Computed values

Calculations on rhombohedral LaBiAl2O6 in R3 ((0001) in-plane biaxial strain of +3%) with DFT-PBEsol yield a total (electronic + ionic) dielectric constant of 57.
Calculations on tetragonal Cs3CdH5 in I4/mcm with DFT-PBEsol yield a total (electronic + ionic) dielectric constant of 9.
With DFT-PBEsol, we obtain for trigonal SrPtWO6 in P312 a total (electronic + ionic) dielectric constant of 14.
With DFT-PBEsol, we obtain for orthorhombic Zn2ScNO2 in Cmc21 a total (electronic + ionic) dielectric constant of 12.
With DFT-PBEsol, we obtain for monoclinic ordered Cs0.5Rb0.5KAuSb in Pm (remark: doubtful) a total (electronic + ionic) dielectric constant of 14.
Calculations on trigonal NaKPdC2 in P3m1 with DFT-PBEsol (remark: doubtful) yield a total (electronic + ionic) dielectric constant of 13.
With DFT-PBEsol, we obtain for triclinic Au2AlAsS4 in P1 a total (electronic + ionic) dielectric constant of 12.
With DFT (r2SCAN), we obtain for hexagonal NaAlAsH in P63mc (+2% uniaxial strain parallel to [11-20]) a total (electronic + ionic) dielectric constant of 10.
Calculations on CuCNS in P63mc (+0.5% biaxial strain in the (10-10) plane) with DFT (r2SCAN) yield a total (electronic + ionic) dielectric constant of 5.
With DFT-PBEsol, we obtain for NaBaAgSnTe3S in P1 (remark: doubtful) a total (electronic + ionic) dielectric constant of 15.
Calculations on trigonal Ca3SSe2 in P-3m1 with DFT-PBEsol yield a total (electronic + ionic) dielectric constant of 12.
Calculations on cubic CaSiO3 perovskite (-1% uniaxial strain parallel to [001]) with DFT-PBEsol yield a total (electronic + ionic) dielectric constant of 21. As measured, unstrained CaSiO3 (pseudo-wollastonite (α)) has a static permittivity of 6.82 (ceramic, microwave frequency).